reaction Rh(hfac)(CO)2* → Rh(CO)2* + hfac* on Rh(211) precovered with 1.1 hfac per nm², 1.78 nm² cell, hfac: hexafluoroacetylacetonate by RPBE//rev-vdW-DF2 (remark: DFT didn't follow the whole path; it binds differently on the clean surface; the clean surface's value is doubtful) → transition-state destabilization relative to the clean surface, both energies referenced to the gas (positive = less stable) 1.88 eV
elementary step CH3CH2I* → CH2CH2I* + H* on CH2CHCH2-covered Ru(0001) with 2.9 preadsorbed CH2CHCH2 per nm², slab area 1.02 × 10⁻¹⁴ cm² per cell by rev-vdW-DF2 (remark: this method missed its lab check on clean surfaces' barriers; the clean surface's value is doubtful) → transition-state destabilization relative to the clean surface, both energies referenced to the gas (positive = less stable) 1.10 eV
splitting of an acac ligand from adsorbed Ir(acac)3, giving adsorbed Ir(acac)2 and co-adsorbed acac, on the iridium (111) surface precovered with 3.1 C2H5 per square nanometre, 1.61 nm² cell, acac: acetylacetonate by r2SCAN+rVV10//rev-vdW-DF2 (remark: the same calculation in rev-vdW-DF2 missed its lab check on clean surfaces' barriers; the clean surface was searched harder than the layer; DFT didn't follow the whole path; the clean surface's value is doubtful) → transition-state destabilization relative to the clean surface, both energies referenced to the gas (positive = less stable) 0.97 eV
reaction SiH3Cl* → SiH2Cl* + H* on Si-terminated PtSi(011) (axes b < a < c) precovered with 6.3 Cl per nm², slab area 1.58 × 10⁻¹⁴ cm² per cell by rev-vdW-DF2 (remark: this method missed its lab check on clean surfaces' barriers; the clean surface was searched harder than the layer; it binds differently on the clean surface) → transition-state destabilization relative to the clean surface, both energies referenced to the gas (positive = less stable) 0.43 eV
the reaction CH3OH* → CH2OH* + H* on Mo(110) precovered with 2.3 acac per nm², 1.75 nm² cell, acac: acetylacetonate by optB88-vdW//rev-vdW-DF2 (remark: the same calculation in rev-vdW-DF2 missed its lab check on clean surfaces' barriers; the layer has a lower arrangement that the search missed; the barrier may be too high, as the path starts above the reactants' lowest state; the clean surface's cell may differ in width) → transition-state destabilization relative to the clean surface, both energies referenced to the gas (positive = less stable) 0.53 eV
reaction Ti(N(CH3)2)2Cl2* → Ti(N(CH3)2)Cl2* + N(CH3)2* on Si-terminated C54-TiSi2(111) precovered with 8.8 Si per nm², slab area 1.36 × 10⁻¹⁴ cm² per cell by rev-vdW-DF2 (remark: this method missed its lab check on clean surfaces' barriers; DFT didn't follow the whole path; it binds differently on the clean surface) → transition-state destabilization relative to the clean surface, both energies referenced to the gas (positive = less stable) 0.83 eV
reaction Ni(EtCp)2* → Ni(cyclo[C(CHCH3)CHCHCHCH])(EtCp)* + H* on Al/Ni-terminated NiAl(110) precovered with 21.9 Ni per nm², slab area 1.64 × 10⁻¹⁴ cm² per cell by r2SCAN+rVV10//rev-vdW-DF2 (remark: the same calculation in rev-vdW-DF2 missed its lab check on clean surfaces' barriers; may include the slab's own magnetism; the program warned about an electronic state; it binds differently on the clean surface) → transition-state destabilization relative to the clean surface, both energies referenced to the gas (positive = less stable) -1.63 eV
reaction SiH3CH3* → CH3* + SiH3* on Si-terminated CoSi2(111) precovered with 3.4 (EtCp) per nm², slab area 1.49 × 10⁻¹⁴ cm² per cell by RPBE//rev-vdW-DF2 (remark: the layer has a lower arrangement that the search missed; only an estimate, as no saddle converged; the clean surface's cell may differ in width) → transition-state destabilization relative to the clean surface, both energies referenced to the gas (positive = less stable) 1.95 eV